First-principles data

Formula & Space group & Theory & Result \\
\hline
V4GaSnC2 & P-6m2, #187 & r2SCAN & cell volume per atom 12.6 Å3/atom \\
Nb2PtSi2 & C2/m, #12 & r2SCAN & ΔEf -0.73 eV/atom \\
Ag5Zn2F12 & C2/m, #12 & r2SCAN & rate of change of the band gap with pressure -25.8 meV/GPa; theoretical band gap volume deformation potential 1.20 eV; theoretical logarithmic volume derivative of the minimum direct bandgap 1.18 eV; relative change in magnetic moment per unit volumetric strain, (dM/M)/(dV/V) 0.35; bulk modulus (K) 46.7 GPa \\
Pt2Ag5 & C2/m, #12 & r2SCAN & PDOS(EF) of platinum 5d orbitals per eV per atom of Pt 0.35; PDOS(EF) of silver 4d orbitals per eV per atom of Ag 0.045 \\
Rh5IrZn6 & Cmmm, #65 & r2SCAN & cell volume per atom 13.3 Å3/atom \\
Sr3Pd4In7 & C2/m, #12 & r2SCAN & plasma energy 3.67 eV; rms band velocity at the Fermi level 5.73 ×10⁵ m/s; λ × ρ0 22.3 ×10⁻¹⁶ Ω m²; minimum plasma energy ħω_p 2.93 eV; maximum plasma frequency 4.65 eV; electrical resistivity times electron mean free path (ρ·λ) for transport along the best axis 14.2 ×10⁻¹⁶ Ω m² \\
Pd2Zn & P-3m1, #164 & r2SCAN & average imaginary part of the interband relative permittivity (800–2500 nm) 43 \\
Zn2VO4 & Imma, #74 & r2SCAN+U & mean atoms-in-molecules (AIM) basin volume for Zn 9.6 Å3; mean atoms-in-molecules (AIM) basin volume for V 6.8 Å3; mean atoms-in-molecules (AIM) basin volume for O 12.0 Å3 \\
YMg2Au2Ga2 & R-3m, #166 & r2SCAN & theoretical E_gap 0.00 eV \\
pseudo-hollandite TlCr5Se8 & - & r2SCAN shifted to the HSE06 gap & theoretical absorption onset relative to the band gap 0.33 eV; absorption threshold for vertical transitions at α = 10 μm⁻¹ 1.38 eV; direct optical absorption coefficient α at λ = 589 nm 29 per μm; ideal PCE at 0.5 μm absorber thickness (direct transitions only) 22.6 % \\
SnSbSe3 & R3m, #160 & r2SCAN+rVV10 & C_abs/V of a small sphere in water (400–700 nm) 8.3 μm²/μm³; C_abs/V of a small sphere in water (700–1350 nm) 4.5 μm²/μm³ \\
Ba3In4 & Immm, #71 & r2SCAN & cell volume per atom 39.3 Å3/atom \\
HgCdO2 & C2/m, #12 & HSE06 & theoretical E_gap 1.93 eV \\
Ni8Te & I4/mmm, #139 & r2SCAN & ΔEf 0.07 eV/atom \\
BaNd2S4 & Pnma, #62 & r2SCAN+rVV10 & per-atom electron population of the occupied Ba(5p) states 6.0; VBM-referenced center of mass of the occupied Ba 5p partial DOS -11.93 eV; per-atom electron population of the occupied Nd(5d) states 1.8; per-atom electron population of the occupied S(3p) states 4.9; VBM-referenced center of mass of the occupied S 3p partial DOS -1.63 eV \\
La3TcO7 & Cmcm, #63 & r2SCAN & per-atom electron population of the occupied O(2p) states 4.8; VBM-referenced center of mass of the occupied O 2p partial DOS -3.13 eV \\